Simulation summary

Compound & Symmetry & Case & Functional & Remark & Result & lab value \\
\hline
calcium copper fluoride Ca2CuF8 & C2/m & (1 0 0) face, 4.4 Å film & GAM & doubtful: it includes the strain energy of another functional's geometry & surface energy 0.55 J/m² & - \\
cesium aluminum selenide CsAlSe2 & C2/c & (1 0 0) face, 10.6 Å film & PBEsol+D3 & - & electron affinity χ 2.02 eV & - \\
vesignieite (BaH2Cu3V2O10) & C2/m & S substitutional on O (S_O) (site 1 of 4), 1 in 20 & r²SCAN & not the ground state & unit cell dimension a 10.50 Å; b-axis lattice constant 5.936 Å; unit-cell edge length c 8.365 Å; average distance from the impurity site to its closest neighbour 1.898 Å; ΔV_atom/V_atom 5.660 % & - \\
Pt2Se3 & C2/m & neutral Se vacancy (site 2 of 3), 30-atom cell, Se-rich & PET-OMat-S (machine-learned potential) & doubtful: it includes the strain energy of another functional's geometry & defect formation enthalpy ΔH_f 1.50 eV & - \\
intermetallic Ru2NiCu & P4/mmm & (1 1 0) face, 5.4 Å film & r²SCAN & - & surface energy 2.63 J/m² & - \\
intermetallic Ta5Nb4Pt & P4/mmm & (1 0 1) face, 9.6 Å film & vdW-DF-cx & doubtful: it includes the strain energy of another functional's geometry & surface energy 3.09 J/m² & - \\
intermetallic La3Ru2Sn7 & P2/m & neutral Sn-on-Ru antisite (SnRu), 24-atom cell & r²SCAN & - & density of electronic states g(E) within roughly 0.4 eV on either side of the Fermi level 0.507 states/eV per atom & - \\
hafnium sulfide HfS2 & R-3m & 2D form, 2 layers & optB88-vdW & - & reciprocal of the direction-averaged inverse hole effective mass 0.260 mₑ & - \\
Sc2FePt & P4/mmm & (110) surface, 11.2 Å film & HSE & - & E_vac − E_F 3.69 eV & - \\
Ba4Ca5Se3Te6 & C2 & - & GGA-PBEsol & - & average volume per atom 33.8 Å³ per atom & - \\
Ti2Mo2C3 & P-1 & - & GGA-PBEsol & - & density of electronic states g(E) within roughly 0.4 eV on either side of the Fermi level 0.446 states/eV per atom & - \\
calcium iridium oxide CaIr2O6 & P-31m & (10-11) face, 9.9 Å film & r²SCAN & doubtful & ionization potential 5.42 eV & - \\
Ta4AuSiC2 & P-6m2 & - & GGA-PBEsol & without LO-TO splitting & highest Γ-point phonon frequency 669 1/cm & - \\
Al5Si & P-62m & (10-10) surface, 16.9 Å film & r2SCAN+rVV10 & - & E_vac − E_F 4.21 eV & - \\
calcium platinum silicide CaPtSi & P213 & (0 0 1) face, 6.3 Å film & r2SCAN+SOC & doubtful: it includes the strain energy of another functional's geometry & surface energy 1.37 J/m² & - \\
yttrium palladium silicide YPd2Si2 & I4/mmm & (1 0 0) face, 12.3 Å film & GGA-PBEsol & - & surface energy 1.78 J/m² & - \\
stannite-type Cu2ZnSiTe4 & - & Mo substitutional on Si (MoSi), 1 in 5 & LDA & - & M_tot per cell 2 μ_B; largest on-site spin moment 1.341 μ_B & - \\
GaSi2GeC3N & Pm & - & HSE & - & formation enthalpy -0.22 eV per atom & - \\
HgGa4As4S & R3m & - & MACE-MPA-0 (machine-learned potential) & - & G_VRH 26.89 GPa; aggregate Young's modulus Y (VRH) 70.07 GPa; elastic constant C11 100.3 GPa; elastic constant C12 39.03 GPa; elastic constant C13 35.00 GPa; elastic constant C33 114.8 GPa & - \\
Ga2SbS4 & I4/m & - & GGA-PBEsol & - & compression modulus 25 GPa & - \\
Fe & Fm-3m & (1 1 1) face, 9.8 Å film & r²SCAN & doubtful & surface energy 2.44 J/m² & Fe (α (bcc), Im-3m): mean surface energy 2.2 J/m² \\
intermetallic NbRuAl2 & P4/mmm & Cd substitutional on Al (CdAl), 25% Cd & mBEEF & - & density of electronic states g(E) within roughly 0.4 eV on either side of the Fermi level 0.635 states/eV per atom & - \\
intermetallic Ir2CuAl4 & R-3m & - & r²SCAN & - & formation enthalpy -0.77 eV per atom & - \\
indium vanadium oxide In2V2O7 & C2/m & (1 1 0) face, 15.4 Å film & PBEsol+DMFT & - & theoretical band gap 0.00 eV & - \\
γ-TiCu & P4/nmm & - & LDA & - & density of electronic states g(E) within roughly 0.4 eV on either side of the Fermi level 0.606 states/eV per atom & - \\
Bi2O2Te & I4/mmm & Sb substitutional on Bi (SbBi), 10% Sb & GGA-PBEsol & - & density of electronic states g(E) within roughly 0.4 eV on either side of the Fermi level 0.075 states/eV per atom & - \\
intermetallic Pt12GaPbAl2 & I4/mmm & - & optB88-vdW & - & density of electronic states g(E) within roughly 0.4 eV on either side of the Fermi level 0.565 states/eV per atom & - \\
WPd5Pt3 & Imm2 & - & r²SCAN & - & average distance between Pd and its 12 nearest neighbours 2.780 Å & - \\
zirconium nickel germanide Zr4NiGe & I422 & Sn substitutional on Ge (SnGe), 1 in 4 & r²SCAN & - & energy of substitution 1.20 eV & - \\
ScGaAl8N10 & Cm & - & LAK & doubtful: it includes the strain energy of another functional's geometry & formation enthalpy -1.48 eV per atom & - \\
intermetallic Ca2Pd6Sn & P-3m1 & (0001) face, 6.0 Å film & HSE & - & E_vac − E_F 4.24 eV & - \\
intermetallic MgScZn3 & Cmcm & (0 0 1) face, 6.5 Å film & r²SCAN & - & mean nearest-neighbour distance 2.646 Å; slab thickness between the outermost nuclei 4.495 Å; minimum nearest-neighbour distance 2.442 Å & - \\